Computed values

crystal	space group	system	method	remark	defect formation energy [eV]
monoclinic TlIn4I5	C2/m	point defect V_{In}^0 (site 2 of 2), pure-element reservoirs, 30-atom supercell	N12	doubtful: it includes the strain energy of another functional's geometry	0.3
NbWGeSi3	P4mm	neutral W-on-Nb antisite, 24-atom cell, from the pure elements	hybrid DFT (HSE06)	doubtful: it includes the strain energy of another functional's geometry	0.8